Computed values

Cs3Au3As2 (R-3m) / HSE / theoretical least direct gap: 1.96 eV
KTaSe$_2$ (P6$_3$/mmc, #194) / HSE / theoretical least direct gap: 1.50 eV